Calculated properties

Formula & Space group & System & Functional & Remark & Result \\
\hline
bare Mo(110) & - & reaction MoCp2H2 → MoH(C5H5)2* + H* (MoCp2H2 = bis(cyclopentadienyl)dihydridomolybdenum) at a full inhibitor layer of bis(dimethylamino)dimethylsilane (bound by SiMe2(NMe2)2 → SiC6H17N2* + ½ H2; 2.0 per nm²), less one molecule per cell,, 1.54 nm² cell & rev-vdW-DF2//r²SCAN+rVV10 & not checked against measurements & saddle-point energy relative to the isolated reactants -1.74 eV; Ea from the adsorbed state 0.17 eV; TS energy on the inhibited surface relative to that on the uninhibited surface, each at its best site 1.17 eV; adsorbed-product state energy with respect to the isolated reactants -2.41 eV \\
Cl atom elimination upon electron attachment to isolated GaCl₃(NH₃) yielding GaCl₂(NH₃)⁻ as fragments held weakly together & - & - & PBE0-D3(BJ)//ωB97X-D3(BJ) & not checked against measurements & Eth (thermochemical, 0 K) 2.10 eV \\
Sn in place of one Si atom 3.2 Å below the Si-terminated Mo3Si(110) surface & - & - & rev-vdW-DF2 & - & height h of Sn above the top atoms of the bare surface -3.18 Å; Sn offset from the lattice site 0.05 Å; closest tin–molybdenum contact distance 2.73 Å; q_Bader(Sn) -0.20 e; maximum host-atom displacement 0.14 Å \\
bare Ru(0001) surface & - & AlCl3 adsorbed on a full inhibitor layer of (dimethylamino)trimethylsilane (bound by SiMe3(NMe2) → SiC5H14N* + ½ H2; 1.9 per nm²), less one molecule per cell,, 1.57 nm² cell & r²SCAN+rVV10 & - & closest approach of the molecule's Cl to any surface Ru atom 2.50 Å; closest approach of the molecule's Al to any surface Ru atom 2.47 Å; precursor Al height relative to the top of the undisturbed layer (highest heavy atom) -2.4 Å; q_Bader of the adsorbed molecule -0.07 e \\
SiOH on tetragonal WSi₂(112) with Si termination & - & - & optB88-vdW//rev-vdW-DF2 & the same calculation in rev-vdW-DF2 missed its lab check & formation energy referenced to gas-phase H₂O, SiH₄ and H₂ -0.84 eV \\
hydroxylated monoclinic ZrO2(-111), with 4.5 bridging OH per nm² & - & inhibitor layer of aniline (bound by aniline + OH* → C6H6N* + H2O), 1.33 nm² cell, 0.8 molecules per nm² & r²SCAN+rVV10 & - & van der Waals surface coverage 0.26; widest opening diameter 7.8 Å; mean molecular height above the surface, measured to the topmost atom 3.3 Å \\
N_Se point defect in 1L Janus MoSSe (2H), free-standing & - & - & HSE06 & such values missed their lab check & (+/0) charge transition level above the VBM -0.04 eV; (+/0) charge transition level below the CBM 2.15 eV; position of the +1/0 defect transition level relative to E_vac -6.11 eV; (0/−) charge transition level above the VBM 1.00 eV; (0/−) charge transition level below the CBM 1.10 eV; position of the 0/-1 defect transition level relative to E_vac -5.07 eV \\
isolated neutral Al–Rb atom pair & - & lowest electronic state found, spin-unrestricted & scalar-relativistic r²SCAN & - & total spin squared ⟨S²⟩ at an interatomic distance of 0.2 Å 0.00; total spin squared ⟨S²⟩ at an interatomic distance of 0.25 Å 2.00; total spin squared ⟨S²⟩ at an interatomic distance of 0.3 Å 6.01; total spin squared ⟨S²⟩ at an interatomic distance of 0.35 Å 6.01; total spin squared ⟨S²⟩ at an interatomic distance of 0.4 Å 2.00; total spin squared ⟨S²⟩ at an interatomic distance of 0.45 Å 0.00 \\
RbCu₄S₃ & P4/mmm, tetragonal & r2SCAN structure & r²SCAN + Boltzmann transport with a constant mean free path & not checked against measurements & Δρ⊥/ρ0 (orbital, averaged over three axes, Bλ = 100 T·nm) 0.69 %; Δρ⊥/ρ0 (orbital, averaged over three axes, Bλ = 1000 T·nm) 25 %; three-axis-averaged longitudinal orbital magnetoresistance at Bλ = 100 T·nm 0.15 %; three-axis-averaged longitudinal orbital magnetoresistance at Bλ = 1000 T·nm 2.4 % \\
rhombohedral LN & R3c, rhombohedral & Mo_{Li} defect & DD-RSH-CAM & less sure for a partly filled d or f shell; a charge may not be stable & (4+/3+) charge transition level above the VBM 3.37 eV; (4+/3+) charge transition level below the CBM 2.92 eV; (2+/+) charge transition level above the VBM 5.02 eV; (2+/+) charge transition level below the CBM 1.27 eV; (+/0) charge transition level above the VBM 5.12 eV; (+/0) charge transition level below the CBM 1.17 eV \\
polar orthorhombic Hf₀.₅Zr₀.₅O₂ (space group 29) with cation-site Al at 6.25% and compensating O vacancies on 1.56% of the O sublattice & - & clamped to the polar phase's (111) plane at +3% biaxial strain, in its own lowest orientation, one quasi-random Hf15Zr15Al2O63 cell & r²SCAN+rVV10 & the best-oriented polar phase is strongly distorted & V per cation 34.01 Å3; σ∥ (mean in-plane stress, tensile positive) 6.3 GPa \\
one Ir adatom on free-standing graphene with an isolated C vacancy at a biaxial tensile strain of 2% & - & where it lands & r²SCAN+rVV10 & - & q_Bader(Ir) 0.46 e; atomic moment of iridium by Hirshfeld analysis 0.44 μ_B; total magnetisation 1 μ_B; distance of closest approach between Ir and C atoms 1.88 Å \\